First-principles data

A neutral phosphorus vacancy defect in KNiPS4 in P42/mnm, No. 136 (28 atoms/cell) was studied in r2SCAN meta-GGA, where its net spin moment of the cell equals 0.999 μB and its largest spin moment on one atom equals 0.438 μB.
An oxygen atom occupying a fluorine lattice site in Cs2CuF6 in Fm-3m, No. 225 (16.7% O-doped) was studied in GGA-PBE, where its net spin moment of the cell equals 0.776 μB and its largest spin moment on one atom equals 0.442 μB.
A bromine atom occupying a tellurium lattice site in wurtzite magnesium telluride in P63mc, No. 186 (1-in-18 doping, with -0.5% equibiaxial strain parallel to (0001)) was studied in PBE+D3 (remark: doubtful), where its net spin moment of the cell equals 0.485 μB and its largest spin moment on one atom equals 0.045 μB.
Within GGA-PBEsol, a neutral N vacancy (site 2 of 8) in Si3Ge3N8 in Pm (28-atom cell) is found to have a net spin moment of the cell of 1 μB and a largest spin moment on one atom of 0.168 μB.